DFT results

[LAK on r²SCAN geometries] a-In-Zn-O (cation ratio In:Zn = 1:1), Zn atom (bonded to 4 O and 1 H; to 4 O without the defect; 1.74 Å from the defect) at an O vacancy holding one H (charge -1; as H on metal; the missing O was bonded to 1 In and 2 Zn; nearest metals Zn at 1.7 Å, Zn at 1.9 Å, In at 2.1 Å, Zn at 3.3 Å and Zn at 3.5 Å) (remark: such values missed their lab check; a learned potential made the glass; it may ionize in a larger cell; metals trap two of the electrons, and in HSE06 such forms are almost never as stable as charge +1): quadrupole coupling C_Q of ⁶⁷Zn = -23.4 MHz
[r²SCAN] a-InGaZnO (In:Ga:Zn = 1:3:6), Zn atom (bonded to 4 O; 3.49 Å from the defect) at interstitial H (charge -1; as H on metal; nearest metals Zn at 1.6 Å, Zn at 1.8 Å, Ga at 2.5 Å, Zn at 3.1 Å and In at 3.2 Å) (remark: such values missed their lab check; a learned potential made the glass; usually not the lowest form at this charge): quadrupole coupling C_Q of ⁶⁷Zn = -14.1 MHz, field-gradient asymmetry η = 0.67
[LAK on r²SCAN geometries] a-Ga-Zn-O (cation ratio Ga:Zn = 2:1), Zn atom (bonded to 5 O; 3.57 Å from the defect) at interstitial H (charge -1; as H on metal; nearest metals Ga at 1.5 Å, Ga at 2.5 Å, Ga at 2.8 Å, Ga at 3.0 Å and Ga at 3.1 Å) (remark: such values missed their lab check; a learned potential made the glass; usually not the lowest form at this charge): quadrupole coupling C_Q of ⁶⁷Zn = -15.4 MHz
[r²SCAN] a-Ga-Zn-O (cation ratio Ga:Zn = 1:5), Zn atom (bonded to 4 O at 1.93 to 2.12 Å), pristine structure from quench run 6 (remark: such values missed their lab check; a learned potential made the glass): quadrupole coupling C_Q of ⁶⁷Zn = 24.4 MHz, field-gradient asymmetry η = 0.45
[r²SCAN] a-In-Zn-O (cation ratio In:Zn = 1:3), Zn atom (bonded to 4 O; 3.83 Å from the defect) at interstitial H (charge +1; as a hydroxyl; nearest metals Zn at 2.4 Å, Zn at 2.4 Å, Zn at 2.6 Å, Zn at 2.6 Å and In at 2.6 Å) (remark: such values missed their lab check; a learned potential made the glass): quadrupole coupling C_Q of ⁶⁷Zn = 15.9 MHz, field-gradient asymmetry η = 0.74
[LAK on r²SCAN geometries] a-InGaZnO (In:Ga:Zn = 2:1:2), Zn atom (bonded to 5 O; 2.83 Å from the defect) at two interstitial H from a split H2 (charge 0; as one H on metal and a hydroxyl; the metals nearest to either H are Zn at 1.6 Å, In at 2.7 Å, In at 2.8 Å, Zn at 2.8 Å and In at 3.1 Å) (remark: such values missed their lab check; a learned potential made the glass): quadrupole coupling C_Q of ⁶⁷Zn = 20.8 MHz
[HSE06 on r²SCAN geometries] a-InGaZnO (In:Ga:Zn = 1:3:2), Zn atom (bonded to 4 O; 2.82 Å from the defect) at interstitial H (charge -1; as a hydroxyl; nearest metals Ga at 2.4 Å, Zn at 2.5 Å, In at 2.6 Å, Zn at 2.8 Å and Zn at 2.8 Å) (remark: such values missed their lab check; a learned potential made the glass; metals trap two of the electrons, and in HSE06 such forms are almost never as stable as charge +1): quadrupole coupling C_Q of ⁶⁷Zn = 36.7 MHz
[r²SCAN] a-InGaZnO (In:Ga:Zn = 2:1:3), Zn atom (bonded to 4 O and 1 H; to 5 O without the defect; 2.15 Å from the defect) at an O vacancy holding one H (charge -1; as H on metal; the missing O was bonded to 1 In and 3 Zn; nearest metals Zn at 2.0 Å, Zn at 2.2 Å, In at 2.2 Å, Zn at 2.4 Å and Zn at 3.2 Å) (remark: such values missed their lab check; a learned potential made the glass; it may ionize in a larger cell; metals trap two of the electrons, and in HSE06 such forms are almost never as stable as charge +1): quadrupole coupling C_Q of ⁶⁷Zn = -25.0 MHz, field-gradient asymmetry η = 0.75
[r²SCAN] amorphous Ga-Zn oxide (Ga:Zn = 1:1), Zn atom (bonded to 5 O at 1.92 to 2.32 Å), defect-free, quenched sample 4 (remark: such values missed their lab check; a learned potential made the glass; the sign means little, as η is near 1): quadrupole coupling C_Q of ⁶⁷Zn = -19.0 MHz, field-gradient asymmetry η = 0.99
[HSE06 on r²SCAN geometries] a-Ga-Zn-O (cation ratio Ga:Zn = 1:2), Zn atom (bonded to 4 O; 3.26 Å from the defect) at interstitial H (charge -1; as H on metal; nearest metals Zn at 1.7 Å, Zn at 1.8 Å, Zn at 1.9 Å, Zn at 2.6 Å and Zn at 3.3 Å) (remark: such values missed their lab check; a learned potential made the glass; usually not the lowest form at this charge): quadrupole coupling C_Q of ⁶⁷Zn = 20.9 MHz
[LAK on r²SCAN geometries] a-InGaZnO (In:Ga:Zn = 1:1:2), Zn atom (bonded to 4 O; 2.41 Å from the defect) at an O vacancy with one H 2.4 Å away (charge -1; as H on metal; the missing O was bonded to 1 In, 1 Ga and 2 Zn; the metals nearest to the vacant site are Zn at 1.5 Å, Zn at 1.6 Å, In at 2.0 Å, Ga at 3.0 Å and Ga at 3.6 Å) (remark: such values missed their lab check; a learned potential made the glass; it may ionize in a larger cell; metals trap two of the electrons, and in HSE06 such forms are almost never as stable as charge +1; includes a lasting rearrangement of the glass): quadrupole coupling C_Q of ⁶⁷Zn = -20.4 MHz
[r²SCAN] a-In-Zn-O (cation ratio In:Zn = 1:2), Zn atom (bonded to 4 O; 3.41 Å from the defect) at an O vacancy (charge 0; the missing O was bonded to 1 In and 2 Zn; nearest metals Zn at 1.6 Å, Zn at 1.6 Å, In at 1.9 Å, Zn at 3.3 Å and Zn at 3.4 Å) (remark: such values missed their lab check; a learned potential made the glass): quadrupole coupling C_Q of ⁶⁷Zn = -26.5 MHz, field-gradient asymmetry η = 0.68
[LAK on r²SCAN geometries] a-InGaZnO (In:Ga:Zn = 5:1:6), Zn atom (bonded to 4 O; 3.58 Å from the defect) at an O vacancy (charge +2; the missing O was bonded to 2 In and 2 Zn; nearest metals Zn at 2.1 Å, In at 2.2 Å, In at 2.6 Å, Zn at 2.8 Å and Zn at 3.1 Å) (remark: such values missed their lab check; a learned potential made the glass): quadrupole coupling C_Q of ⁶⁷Zn = 16.7 MHz
[r²SCAN] non-crystalline InGaZnO4 formed by cooling at 3 kelvin per picosecond, Zn atom (neighbours O at 1.99, 2.00 and 2.13 Å; H at 1.65 Å; nearest metal Zn at 2.64 Å; 1.65 Å from the defect) at an O vacancy holding one H (charge -1; as H on metal; the missing O was bonded to 2 Ga and 2 Zn; nearest metals Ga at 1.6 Å, Zn at 1.7 Å, Zn at 2.0 Å, Ga at 2.5 Å and Zn at 3.4 Å) (remark: such values missed their lab check; a learned potential made the glass; it may ionize in a larger cell; metals trap two of the electrons, and in HSE06 such forms are almost never as stable as charge +1): quadrupole coupling C_Q of ⁶⁷Zn = 14.6 MHz, field-gradient asymmetry η = 0.56
[LAK on r²SCAN geometries] a-InGaZnO (In:Ga:Zn = 1:2:1), Zn atom (bonded to 4 O; 3.55 Å from the defect) at an O vacancy holding one H (charge -1; as H on metal; the missing O was bonded to 1 In, 1 Ga and 1 Zn; nearest metals Ga at 1.8 Å, Zn at 2.1 Å, In at 2.6 Å, Zn at 3.0 Å and Ga at 3.2 Å) (remark: such values missed their lab check; a learned potential made the glass; it may ionize in a larger cell; metals trap two of the electrons, and in HSE06 such forms are almost never as stable as charge +1; the sign means little, as η is near 1): quadrupole coupling C_Q of ⁶⁷Zn = 19.7 MHz
[HSE06 on r²SCAN geometries] a-In-Zn-O (cation ratio In:Zn = 1:5), Zn atom (bonded to 4 O; 3.75 Å from the defect) at an O vacancy (charge +2; the missing O was bonded to 4 Zn; nearest metals Zn at 2.2 Å, Zn at 2.2 Å, Zn at 2.3 Å, Zn at 2.6 Å and In at 2.9 Å) (remark: such values missed their lab check; a learned potential made the glass): quadrupole coupling C_Q of ⁶⁷Zn = 18.9 MHz
[HSE06 on r²SCAN geometries] a-In-Zn-O (cation ratio In:Zn = 2:1), Zn atom (neighbours O at 1.96, 2.00 and 2.03 Å; H at 1.64 Å; nearest metal Zn at 2.92 Å; 1.64 Å from the defect) at two interstitial H from a split H2 (charge 0; as one H on metal and a hydroxyl; the metals nearest to either H are Zn at 1.6 Å, Zn at 1.7 Å, In at 2.6 Å, Zn at 2.6 Å and In at 2.6 Å) (remark: such values missed their lab check; a learned potential made the glass): quadrupole coupling C_Q of ⁶⁷Zn = -16.4 MHz, field-gradient asymmetry η = 0.38
[HSE06 on r²SCAN geometries] amorphous In-Zn oxide (In:Zn = 5:1), Zn atom (bonded to 5 O at 1.99 to 2.39 Å), defect-free, quenched sample 4 (remark: such values missed their lab check; a learned potential made the glass; the sign means little, as η is near 1): quadrupole coupling C_Q of ⁶⁷Zn = 17.1 MHz
[HSE06 on r²SCAN geometries] a-InGaZnO (In:Ga:Zn = 3:2:1), Zn atom (bonded to 4 O at 1.88 to 2.08 Å), pristine structure from quench run 7 (remark: such values missed their lab check; a learned potential made the glass): quadrupole coupling C_Q of ⁶⁷Zn = -25.4 MHz
[HSE06 on r²SCAN geometries] amorphous In-Ga-Zn oxide (In:Ga:Zn = 3:1:1), Zn atom (bonded to 4 O; 4.00 Å from the defect) at an O vacancy holding two H (charge +2; as one H on metal and a hydroxyl; the missing O was bonded to 4 In; nearest metals In at 2.1 Å, In at 2.5 Å, In at 2.6 Å, In at 3.1 Å and In at 3.7 Å) (remark: such values missed their lab check; a learned potential made the glass): quadrupole coupling C_Q of ⁶⁷Zn = 20.2 MHz
[LAK on r²SCAN geometries] amorphous Ga-Zn oxide (Ga:Zn = 5:1), Zn atom (bonded to 4 O; to 5 O without the defect; 2.27 Å from the defect) at an O vacancy (charge 0; the missing O was bonded to 2 Ga and 1 Zn; nearest metals Ga at 1.4 Å, Ga at 1.6 Å, Zn at 2.3 Å, Ga at 2.8 Å and Ga at 3.2 Å) (remark: such values missed their lab check; a learned potential made the glass): quadrupole coupling C_Q of ⁶⁷Zn = 24.6 MHz